DFT results

LiSmGe(10-10) surface (P-62m, No. 189), Sm-terminated, with Ge beneath by r2SCAN meta-GGA → work function φ 2.8 eV
antiperovskite Mn3IrN(100) surface, Mn2N-terminated, with MnIr beneath by r2SCAN meta-GGA → work function φ 3.5 eV
Nb2Ir2InSb (I-42d), (110) surface, ending in Nb2Ir2InSb over Nb2Ir2InSb by r2SCAN meta-GGA → work function φ 4.3 eV
LaAu2Si2(103) surface (I4/mmm, No. 139), Au-terminated, with Si beneath by r2SCAN meta-GGA → work function φ 4.2 eV
YIr3B2(0001) surface (P6/mmm, No. 191), terminated by 3 Ir, with YB2 beneath by r2SCAN meta-GGA → work function φ 5.3 eV
Mn4Al11(010) surface (P-1, No. 2), Mn-terminated, with Al beneath by r2SCAN meta-GGA → work function φ 4.1 eV
CuMnFeS4(110) surface (P4122, No. 91), terminated by a half-occupied layer of Cu, with Mn2Fe2S8 beneath by r2SCAN meta-GGA → work function φ 5.7 eV
Y2CoRu3 (R-3m), (10-11) surface, ending in Y over CoRu2 by r2SCAN meta-GGA → work function φ 2.2 eV
BaPd3Cu2(10-11) surface (P6/mmm, No. 191), terminated by a half-occupied layer of Cu, with Pd beneath by r2SCAN meta-GGA → work function φ 4.1 eV
Heusler Rh2CuSn(100) surface (Fm-3m, No. 225), terminated by a half-occupied layer of CuSn, with 2 Rh beneath by r2SCAN meta-GGA → work function φ 4.5 eV
Co7Al12(001) surface (P-1, No. 2), Al-terminated, with Al and Co beneath by r2SCAN meta-GGA → work function φ 4.6 eV
WCo3(10-10) surface (P-6m2, No. 187), WCo-terminated, with 2 Co beneath by r2SCAN meta-GGA → work function φ 4.6 eV
AuSn4(001) surface (I41/a, No. 88), terminated by 2 Sn, with 2 Sn beneath by r2SCAN meta-GGA → work function φ 4.1 eV
NiPt3 (P4/mmm), (001) surface, ending in Pt over Pt and Ni by r2SCAN meta-GGA → work function φ 5.8 eV
SmMgPd(0001) surface (P-62m, No. 189), Sm3Pd-terminated, with Mg3Pd2 beneath by r2SCAN meta-GGA → work function φ 3.0 eV
Ba4YMn3O12 (R-3m), (10-11) surface, ending in Ba over O, 2 O, Ba, O and 2 O by r2SCAN meta-GGA → work function φ 4.0 eV
Ti2Ni(111) surface (Fd-3m, No. 227), terminated by 3 Ti, with Ti beneath by r2SCAN meta-GGA → work function φ 4.0 eV
SrRhGe3 (I4mm), (001) surface, ending in half a plane of Sr over Rh by r2SCAN meta-GGA → work function φ 2.2 eV
PrAu2In(100) surface (Fm-3m, No. 225), terminated by a half-occupied layer of Au, with PrIn beneath by r2SCAN meta-GGA → work function φ 4.2 eV
TbCo4B (P6/mmm), (10-11) surface, ending in Co over Co and 2 Co by r2SCAN meta-GGA → work function φ 4.6 eV
Y3NiAl3Ge2(11-20) surface (P-62m, No. 189), Al-terminated, with 2 Y beneath by r2SCAN meta-GGA → work function φ 2.8 eV
Y2RhSi3 (P63/mmc), (10-10) surface, ending in 2 Y over Y by r2SCAN meta-GGA → work function φ 2.8 eV
Pt6B(010) surface (C2/c, No. 15), terminated by 2 Pt, with Pt2B beneath by r2SCAN meta-GGA → work function φ 5.3 eV
eta-Nb3Fe3N(110) surface (Fd-3m, No. 227), Fe-terminated, with 2 Nb beneath by r2SCAN meta-GGA → work function φ 3.8 eV